DFT results

the reactant complex of the gas-phase protolysis Hf(CH3O)3(OH) + H2O → Hf(CH3O)2(OH)2 + CH3OH, singlet by ωB97X-D3(BJ) => Hf-O distance (bond that the reaction breaks) 1.99 Å, Hf-O Mayer bond order (bond that the reaction breaks) 0.88, H-O distance (bond that the reaction breaks) 0.97 Å, H-O Mayer bond order (bond that the reaction breaks) 0.94, Hf-O distance (bond that the reaction forms) 2.41 Å, Hf-O Mayer bond order (bond that the reaction forms) 0.32
first transition state for Hf–O bond cleavage in Hf(OH)3-OHf(OH)3 (HfO2 cluster model) by HF in water, 6 further explicit waters, etchant at 1 mol/L, a path on which the metal first binds the new group; at this point: Hf-F forms by B3LYP-D4/C-PCM => Hf-O distance (bond to the leaving group) 2.181 Å, magnitude of the imaginary frequency 116 cm-1, Hf-F distance (forming bond) 2.884 Å, angle between the forming bond and the bond to the leaving group 77 degrees
HfF3-OHf(OH)3 + H2O2 in water, first intermediate of Hf-O bond cleavage without O-O scission of H2O2 (cluster model of HfO2), 3 further explicit waters, etchant at 1 mol/L, a path on which the metal first binds the new group; at this point: with the bond whole and a new group other than water on the metal by B3LYP-D4/C-PCM => Hf-O distance (bond to the leaving group) 2.158 Å
gas-phase reaction Hf(CH3CH(CH3)O)4 + SiH3NHSiH3 → Hf(CH3CH(CH3)O)3(N(SiH3)2) + CH3CH(CH3)OH, second reactant: a molecular model of an imide bridge; surface modeled: silicon nitride by ωB97X-D3(BJ) => Hf-O distance (reacting bond in the first reactant) 1.94 Å, Hf-O Mayer bond order (reacting bond in the first reactant) 1.00, Hirshfeld charge on the Hf in the first reactant 0.82 e, H-N distance (reacting bond in the second reactant) 1.01 Å, H-N Mayer bond order (reacting bond in the second reactant) 0.91
third transition state in the aqueous cleavage of the Hf-O bond of Hf(OH)3-OZr(OH)3 (a cluster model of doped or mixed HfO2) by HF2⁻, 3 further explicit waters, etchant at 1 mol/L, a path on which the metal first binds the new group; at this point: Hf-O breaks by B3LYP-D4/C-PCM => Hf-O distance (bond to the leaving group) 2.916 Å, magnitude of the imaginary frequency 84 cm-1
second intermediate in the aqueous cleavage of the Hf-O bond of Hf(OH)3-OY(OH)2(H2O) (a cluster model of doped or mixed HfO2) by HF2⁻, 3 further explicit waters, etchant at 1 mol/L, a path on which the metal first binds the new group; at this point: with the bond whole and a new group other than water on the metal by B3LYP-D4/C-PCM => Hf-O distance (bond to the leaving group) 2.126 Å
saddle point for the gas-phase HfH(CH3O)3 + AlH3 → HfH2(CH3O)2 + AlH2(CH3O) ligand-exchange reaction, singlet reaction channel by ωB97X-D3(BJ) => Hf-O distance (breaking bond) 1.97 Å, Hf-O Mayer bond order (breaking bond) 0.84, Al-H distance (breaking bond) 2.07 Å, Al-H Mayer bond order (breaking bond) 0.22, Hf-H distance (forming bond) 1.90 Å, Hf-H Mayer bond order (forming bond) 0.75